Computed values

r²SCAN+rVV10 gives a shorted capacitor of wurtzite Al0.67Sc0.33N (0001) between Pt(111) electrodes (8 cation planes thick, ordered alloy with zigzag chains of the rarer cation, fcc Pt strained to fit the film, abrupt single-domain model, polarized from bottom to top, with one added N atom in the layer of cation plane 7 from the bottom, one per 55 Å², neutral cell, planes counted from the interface that the polarization points away from) (remark: not checked against measurements) a defect-induced band shift relative to the Fermi level in cation plane 1 of 0.02 eV, a defect-induced band shift relative to the Fermi level in cation plane 2 of 0.04 eV, a defect-induced band shift relative to the Fermi level in cation plane 3 of 0.05 eV, a defect-induced band shift relative to the Fermi level in cation plane 4 of 0.06 eV, a defect-induced band shift relative to the Fermi level in cation plane 5 of 0.14 eV and a defect-induced band shift relative to the Fermi level in cation plane 6 of 0.13 eV.